First-principles data

bare AlN(10-10), ordered monolayer of the phosphonic acid C6H2F5O3P (R-PO(OH)2 → RPO3H* + H*, R = pentafluorophenyl, H* on a surface anion), 4.32 molecules per nm², 2 per cell by rev-vdW-DF2 (remark: this kind of calculation missed its lab check; such tilts were far too large; protons moved, so the layer isn't quite the equation's product; the molecules pull a cation off the surface, and may etch it) => average angle between the molecular tails and the surface normal 17 degrees
bare rutile TiO2(110), ordered monolayer of the sulfonic acid C6H6O3S (R-SO3H → RSO3* + H*, R = phenyl, H* on a surface anion), 5.23 molecules per nm², 2 per cell by rev-vdW-DF2 (remark: this kind of calculation missed its lab check; sensitive to the slab's thickness; such tilts were far too large; not every molecule is bonded to the surface; protons moved, so the layer isn't quite the equation's product) => average angle between the molecular tails and the surface normal 53 degrees
bare tetragonal SrTiO3(001), TiO2-ended, ordered monolayer of the sulfonic acid C12H26O3S (R-SO3H → RSO3* + H*, R = dodecyl, H* on a surface anion), packing density 4.95 molecules/nm², 3 per supercell by rev-vdW-DF2 (remark: this kind of calculation missed its lab check; such tilts were far too large) => average angle between the molecular tails and the surface normal 31 degrees
clean Pt(111), ordered monolayer of the sulfonic acid C8H18O3S (R-SO3H → RSO3* + ½ H2, R = octyl), packing density 4.28 molecules/nm², 2 per supercell by rev-vdW-DF2 (remark: this kind of calculation missed its lab check; such tilts were far too large; includes a rearrangement of the surface) => average angle between the molecular tails and the surface normal 40 degrees
uncoated GaN(10-10) substrate, ordered monolayer of the carboxylic acid C5H10O2 (R-COOH → RCOO* + H*, R = butyl, H* on a surface anion), packing density 2.43 molecules/nm², 2 per supercell by rev-vdW-DF2 (remark: this kind of calculation missed its lab check; such tilts were far too large) => average angle between the molecular tails and the surface normal 93.5 degrees
uncoated RuO2(110) substrate, ordered monolayer of the phosphonic acid C8H19O3P (R-PO(OH)2 → RPO3H* + H*, R = octyl, H* on a surface anion), packing density 3.4 molecules/nm², 2 per supercell by rev-vdW-DF2 (remark: this kind of calculation missed its lab check; r2SCAN+rVV10's magnetism here may be an artefact; such tilts were far too large; without spin, though the layer may be magnetic) => average angle between the molecular tails and the surface normal 54 degrees
bare RuAl(110), ordered monolayer of the carboxylic acid C12H25NO2 (R-COOH → RCOO* + ½ H2, R = 11-aminoundecyl), 3.19 molecules per nm², 2 per cell by rev-vdW-DF2 (remark: this kind of calculation missed its lab check; r2SCAN+rVV10's magnetism here may be an artefact; such tilts were far too large) => average angle between the molecular tails and the surface normal 57 degrees
bare Ir(111), ordered monolayer of the carboxylic acid C8H8O2 (R-COOH → RCOO* + ½ H2, R = benzyl), 3.93 molecules per nm², 2 per cell by rev-vdW-DF2 (remark: this kind of calculation missed its lab check; such tilts were far too large) => average angle between the molecular tails and the surface normal 57 degrees
clean Ta(110), ordered monolayer of the sulfonic acid C8H18O3S (R-SO3H → RSO3* + ½ H2, R = octyl), packing density 5.21 molecules/nm², 2 per supercell by rev-vdW-DF2 (remark: this kind of calculation missed its lab check; such tilts were far too large) => average angle between the molecular tails and the surface normal 23 degrees
clean monoclinic HfO2(-111), ordered monolayer of the carboxylic acid C7H5F9O2 (R-COOH → RCOO* + H*, R = 1H,1H,2H,2H-perfluorohexyl, H* on a surface anion), packing density 3.44 molecules/nm², 3 per supercell by rev-vdW-DF2 (remark: this kind of calculation missed its lab check; such tilts were far too large) => average angle between the molecular tails and the surface normal 42.7 degrees
bare CoSi2(111), ending in a Si-Co-Si trilayer, ordered monolayer of the thiol C18H38S (R-SH → RS* + ½ H2, R = octadecyl), 3.28 molecules per nm², 2 per cell by rev-vdW-DF2 (remark: this kind of calculation missed its lab check; such tilts were far too large) => average angle between the molecular tails and the surface normal 55 degrees
clean Mo(110), ordered monolayer of the thiol C11H25NS (R-SH → RS* + ½ H2, R = 11-aminoundecyl), packing density 4.09 molecules/nm², 2 per supercell by rev-vdW-DF2 (remark: this kind of calculation missed its lab check; such tilts were far too large) => average angle between the molecular tails and the surface normal 44 degrees
uncoated ZrN(100) substrate, ordered monolayer of the thiol C6H6S (R-SH → RS* + ½ H2, R = phenyl), packing density 4.77 molecules/nm², 2 per supercell by rev-vdW-DF2 (remark: this kind of calculation missed its lab check; such tilts were far too large) => average angle between the molecular tails and the surface normal 35.5 degrees
bare monoclinic WO3(001), ordered monolayer of the thiol C6HF5S (R-SH → RS* + H*, R = pentafluorophenyl, H* on a surface anion), 3.69 molecules per nm², 2 per cell by rev-vdW-DF2 (remark: this kind of calculation missed its lab check; such tilts were far too large; protons moved, so the layer isn't quite the equation's product) => average angle between the molecular tails and the surface normal 34.5 degrees
(0001)-oriented alpha-quartz SiO2 substrate with 9.7 geminal surface hydroxyls per nm², ordered monolayer of the silanetriol C7H10O3Si (O-H* + R-Si(OH)3 → O-Si(OH)2R* + H2O, R = benzyl), packing density 3.25 molecules/nm², 2 per supercell by rev-vdW-DF2 (remark: this kind of calculation missed its lab check; such tilts were far too large; the silanes aren't cross-linked) => average angle between the molecular tails and the surface normal 40.5 degrees
pristine (001) surface of β-Mo2N, ordered monolayer of the phosphonic acid C8H19O3P (R-PO(OH)2 → RPO3H* + ½ H2, R = octyl), packing density 3.69 molecules/nm², 2 per supercell by rev-vdW-DF2 (remark: this kind of calculation missed its lab check; r2SCAN+rVV10's magnetism here may be an artefact; such tilts were far too large; protons moved, so the layer isn't quite the equation's product) => average angle between the molecular tails and the surface normal 45.5 degrees